1. Zn<sub>2</sub>HgSeTe<sub>2</sub> [#8]: MACE-MPA-0 (machine-learned potential) shear modulus (Hill average) 17.97 GPa, Young's modulus (Hill average) 47.29 GPa, Poisson's ratio (Hill average) 0.316, longitudinal speed of sound in a polycrystal 3.289 km/s, transverse speed of sound in a polycrystal 1.706 km/s, elastic Debye temperature 183.3 K
2. ZnBeSi<sub>2</sub>As<sub>4</sub> [#82]: PET-MAD-S 1.6 (machine-learned potential) shear modulus (Hill average) 51.55 GPa, Young's modulus (Hill average) 125.4 GPa, elastic constant C11 120.5 GPa, elastic constant C12 49.83 GPa, elastic constant C13 50.04 GPa, elastic constant C33 121.5 GPa
3. Cd<sub>5</sub>S<sub>4</sub>Se [#82]: PET-OMAD-S (machine-learned potential) shear modulus (Hill average) 15.61 GPa, Young's modulus (Hill average) 42.99 GPa, elastic constant C11 75.31 GPa, elastic constant C12 47.23 GPa, elastic constant C13 52.71 GPa, elastic constant C33 69.83 GPa
4. NbV<sub>2</sub>SiC<sub>4</sub> [#156]: MACE-MPA-0 (machine-learned potential) shear modulus (Hill average) 45.53 GPa, Young's modulus (Hill average) 124.5 GPa, elastic constant C11 245.3 GPa, elastic constant C12 128.0 GPa, elastic constant C13 126.0 GPa, elastic constant C33 176.1 GPa
5. Hg<sub>3</sub>ZnS<sub>2</sub>Te<sub>2</sub> [#38]: Stillinger-Weber (force field) shear modulus (Hill average) 19.24 GPa, Young's modulus (Hill average) 52.16 GPa, highest zone-centre vibration of the computed cell 404.9 cm⁻¹, Poisson's ratio (Hill average) 0.355, longitudinal speed of sound in a polycrystal 3.402 km/s, transverse speed of sound in a polycrystal 1.612 km/s
6. intermetallic Y<sub>2</sub>LuAuZn<sub>2</sub> [#164]: PET-OMat-S (machine-learned potential) shear modulus (Hill average) 34.92 GPa, Young's modulus (Hill average) 89.78 GPa, elastic constant C11 121.0 GPa, elastic constant C12 47.60 GPa, elastic constant C13 42.17 GPa, elastic constant C33 121.8 GPa
7. CsRbTlInO<sub>4</sub> [#10]: DFT-PBEsol shear modulus (Hill average) 37.26 GPa, Young's modulus (Hill average) 97.69 GPa, highest zone-centre vibration of the computed cell 454.8 cm⁻¹, energy of mixing from Rb2TlInO4 and Cs2TlInO4 in the P2/m structure 1.081 meV/atom, Poisson's ratio (Hill average) 0.311, longitudinal speed of sound in a polycrystal 4.254 km/s
8. InSbS<sub>4</sub> [#12]: PET-OMAD-S (machine-learned potential) shear modulus (Hill average) 17.03 GPa, Young's modulus (Hill average) 41.95 GPa, Poisson's ratio (Hill average) 0.232, longitudinal speed of sound in a polycrystal 3.322 km/s, transverse speed of sound in a polycrystal 1.963 km/s, elastic Debye temperature 228.2 K
9. intermetallic TiNbMoAl [#99]: MACE-MPA-0 (machine-learned potential) shear modulus (Hill average) 68.78 GPa, Young's modulus (Hill average) 179.5 GPa, elastic constant C11 268.4 GPa, elastic constant C12 119.6 GPa, elastic constant C13 101.4 GPa, elastic constant C33 212.7 GPa
10. intermetallic IrRh<sub>2</sub>Pt [#119]: SevenNet-l3i5 (machine-learned potential) shear modulus (Hill average) 99.18 GPa, Young's modulus (Hill average) 267.4 GPa, elastic constant C11 372.2 GPa, elastic constant C12 244.4 GPa, elastic constant C13 256.4 GPa, elastic constant C33 380.0 GPa
11. CsNaCdS<sub>2</sub> (cesium sodium cadmium sulfide) [#119]: SevenNet-0 (machine-learned potential) shear modulus (Hill average) 9.22 GPa, Young's modulus (Hill average) 24.12 GPa, elastic constant C11 46.69 GPa, elastic constant C12 13.62 GPa, elastic constant C13 10.99 GPa, elastic constant C33 29.30 GPa
12. Sr<sub>2</sub>ZnAsBi [#11]: DFT-PBEsol shear modulus (Hill average) 16.83 GPa, Young's modulus (Hill average) 42.83 GPa, Poisson's ratio (Hill average) 0.272, longitudinal speed of sound in a polycrystal 3.090 km/s, transverse speed of sound in a polycrystal 1.728 km/s, elastic Debye temperature 182.5 K
13. SrCu<sub>2</sub>SiS<sub>4</sub> [#121]: PET-MAD-S 1.6 (machine-learned potential) shear modulus (Hill average) 21.82 GPa, Young's modulus (Hill average) 58.86 GPa, elastic constant C11 105.9 GPa, elastic constant C12 70.42 GPa, elastic constant C13 53.79 GPa, elastic constant C33 60.73 GPa
14. Hf<sub>2</sub>NSe [#194]: SevenNet-0 (machine-learned potential) shear modulus (Hill average) 68.87 GPa, Young's modulus (Hill average) 182.2 GPa, elastic constant C11 253.0 GPa, elastic constant C12 110.0 GPa, elastic constant C13 133.0 GPa, elastic constant C33 298.1 GPa
15. Y2IrIn [P4/mmm]: PET-OMAD-S (machine-learned potential) shear modulus (Hill average) 30.65 GPa, Young's modulus (Hill average) 81.29 GPa, elastic constant C11 107.6 GPa, elastic constant C12 56.66 GPa, elastic constant C13 69.56 GPa, elastic constant C33 95.65 GPa
16. intermetallic MgRuGa [#63]: MACE-MPA-0 (machine-learned potential) shear modulus (Hill average) 52.41 GPa, Young's modulus (Hill average) 128.2 GPa, Poisson's ratio (Hill average) 0.223, longitudinal speed of sound in a polycrystal 4.694 km/s, transverse speed of sound in a polycrystal 2.804 km/s, elastic Debye temperature 365.1 K
17. PbSWO<sub>6</sub> [#143]: DFT-r2SCAN shear modulus (Hill average) 24.52 GPa, Young's modulus (Hill average) 62.73 GPa, elastic constant C11 99.93 GPa, elastic constant C12 41.92 GPa, elastic constant C13 33.41 GPa
18. InAlSe3 [Cc]: DFT-PBEsol shear modulus (Hill average) 16.14 GPa, Young's modulus (Hill average) 40.30 GPa, Poisson's ratio (Hill average) 0.249, longitudinal speed of sound in a polycrystal 3.199 km/s, transverse speed of sound in a polycrystal 1.850 km/s
19. YSc<sub>2</sub>In<sub>3</sub>N<sub>6</sub> (yttrium scandium indium nitride) [#164]: PET-OMat-S (machine-learned potential) shear modulus (Hill average) 101.7 GPa, Young's modulus (Hill average) 253.0 GPa, elastic constant C11 319.3 GPa, elastic constant C12 98.36 GPa, elastic constant C13 81.08 GPa, elastic constant C33 321.7 GPa
20. Ba3CaAg4Sn4 [C2]: MACE-MPA-0 (machine-learned potential) shear modulus (Hill average) 19.72 GPa, Young's modulus (Hill average) 49.30 GPa, highest zone-centre vibration of the computed cell 131.8 cm⁻¹, energy of mixing from BaAgSn and CaAgSn in the Imm2 structure 8.313 meV/atom, Poisson's ratio (Hill average) 0.250, longitudinal speed of sound in a polycrystal 3.041 km/s
21. BaPdGaSi<sub>2</sub> (barium palladium gallium silicide) [#107]: PET-OMAD-S (machine-learned potential) shear modulus (Hill average) 38.61 GPa, Young's modulus (Hill average) 98.76 GPa, elastic constant C11 121.9 GPa, elastic constant C12 49.38 GPa, elastic constant C13 52.70 GPa, elastic constant C33 117.4 GPa
22. Bi<sub>5</sub>SbAs<sub>3</sub>Se<sub>3</sub> [#8]: MACE-MPA-0 (machine-learned potential) (remark: doubtful: it relaxed to a cell whose proportions differ from the given one's by over 8%) shear modulus (Hill average) 10.67 GPa, Young's modulus (Hill average) 29.07 GPa, highest zone-centre vibration of the computed cell 150.1 cm⁻¹, Poisson's ratio (Hill average) 0.362, longitudinal speed of sound in a polycrystal 2.510 km/s, transverse speed of sound in a polycrystal 1.166 km/s
23. Ag2CO3 [P21/m], at 4 GPa: DFT-PBEsol shear modulus (Hill average) 21.33 GPa, Young's modulus (Hill average) 59.55 GPa, Poisson's ratio (Hill average) 0.396, longitudinal speed of sound in a polycrystal 4.323 km/s, transverse speed of sound in a polycrystal 1.796 km/s
24. Ni<sub>2</sub>SnGe<sub>3</sub> (nickel tin germanide) [#224]: MACE-MPA-0 (machine-learned potential) shear modulus (Hill average) 30.01 GPa, Young's modulus (Hill average) 81.97 GPa, highest zone-centre vibration of the computed cell 227.7 cm⁻¹, energy of mixing from NiSn2 and NiGe2 in the Fm-3m structure 31.27 meV/atom, Poisson's ratio (Hill average) 0.366, longitudinal speed of sound in a polycrystal 4.417 km/s